Simulation summary

Compound; System; Theory; Remark; Interaction energy (1.5 Å apart) [eV]; Interaction energy (1.6 Å apart) [eV]; Interaction energy (1.8 Å apart) [eV]; Interaction energy (2 Å apart) [eV]; Interaction energy (2.2 Å apart) [eV]; Interaction energy (2.4 Å apart) [eV]
an isolated pair of neutral Kr and I atoms; lowest electronic state found, relative to the separate atoms; scalar-relativistic MP2; not checked against measurements; 40.64; 28.93; 15.19; 7.970; 4.089; 2.052